crystal & symmetry & system & functional & remark & result \\
\hline
BaRhZn$_{2}$(11$\bar{2}$0) surface & R3m & 4.4 Å thick film & PBEsol & - & γ$_{surf}$ 0.80 J/m2 \\
Ga4GeSb2Te & I-42m & (100) surface, 9.0 Å film & HSE06 & - & calculated electronic band gap 0.49 eV \\
SrHOBr(11$\bar{2}$0) surface & P6$_{3}$mc & 6.2 Å thick film & PBEsol & - & γ$_{surf}$ 0.43 J/m2 \\
Ti$_{3}$Rh$_{4}$Au & R$\bar{3}$m & neutral Rh vacancy (V$_{\mathrm{Rh}}$) (14-fold site), simulation box of 32 atoms & HSE06 & - & mean density of states in a window of roughly ±0.4 eV centred on E$_{F}$ 0.394 states/eV per atom \\
RuRh$_{2}$Pd(110) surface & P4/mmm & 3.8 Å thick film & optB88-vdW & - & workfunction 5.09 eV \\
PdCoGe & P$\bar{6}$2m & neutral Co-on-Ge antisite (Co$_{\mathrm{Ge}}$) (next to 3 Co, 2 Ge and 6 Pd), simulation box of 27 atoms & r²SCAN & not the ground state & mean density of states in a window of roughly ±0.4 eV centred on E$_{F}$ 0.520 states/eV per atom; near-E$_{F}$ spin polarization -61.32 %; total magnetic moment per cell 16.53 Bohr magnetons; maximum spin magnetic moment on a single atom 2.118 Bohr magnetons \\
RbBS$_{3}$(001) surface & P2$_{1}$/c & 5.6 Å thick film & HISS & - & calculated electronic band gap 3.83 eV \\
Mg$_{2}$HgSe$_{2}$Te & Cmc2$_{1}$ & - & EV93 & - & calculated electronic band gap 1.86 eV \\
YB$_{2}$C & Pbam & - & r²SCAN & - & cell volume per atom 10.8 Å³ per atom \\
BaAg$_{2}$Sn$_{2}$(100) surface & I4/mmm & 7.2 Å thick film & PBEsol & - & calculated electronic band gap 0.00 eV \\
AgBS2 & I-42d & - & LDA & - & calculated electronic band gap 1.71 eV \\
Sb2AsS2 & C2/m & Bi substituting for As, 1 in 6 & BEEF-vdW & - & ΔE$_{sub}$ 0.22 eV \\
CsRbH$_{2}$Cl$_{4}$(100) surface & I422 & 7.2 Å thick film & LDA & - & valence band maximum below the vacuum level 7.24 eV \\
Ti5Fe4Rh & P4/mmm & - & SevenNet-0 (machine-learned potential) & - & softest optical mode frequency at q = 0 (negative if unstable) 34.56 cm⁻¹ \\
Ti$_{4}$PtZn & P4/mmm & - & SevenNet-l3i5 (machine-learned potential) & - & bulk modulus B 134 GPa \\
SrAuAs & I41md & - & r²SCAN & - & length of lattice vector a 4.410 Å; lattice constant c 15.48 Å; volumetric mass density 7.930 g/cm³; mean nearest-neighbour distance 2.826 Å; minimum atomic pair distance r$_{min}$ 2.552 Å \\